{"compound": "Pb₃SnS₄(010) surface", "space_group": "P2₁/m, No. 11", "system": "slab thickness = 10.3 Å", "method": "SCAN+rVV10", "computed smallest direct gap [eV]": 1.172}
{"compound": "CdHg₃Te₄", "space_group": "Amm2, No. 38", "method": "PBEsol", "volume [Å³ per atom]": 37}
{"compound": "Eu₂CoS₂Te₂O₁₄", "space_group": "P1̄, No. 2", "system": "Cl_O defect (site 7 of 7), 1/28 substitution", "method": "r2SCAN", "substitution energy [eV]": 2.3}
{"compound": "Ti₃Si", "space_group": "Cmcm, No. 63", "system": "Al_Si defect, 1/8 substitution", "method": "HSE06", "substitution energy [eV]": 0.8}